iron disilicide (P4/mmm) by HSEsol => density of states within about 0.2 eV of the Fermi level 0.310 states/eV per atom, mean Fermi velocity 3.141 10⁵ m/s
BaCoFeP2 (I-4m2) by DFT-LDA => density of states within about 0.2 eV of the Fermi level 0.458 states/eV per atom